According to BLYP, PdAuIn (Imma) has an atomic volume of 23.1 Å³ per atom.